Simulation summary

Ti2VRh9 [P4/mmm, No. 123] by r²SCAN → E_f -0.59 eV atom⁻¹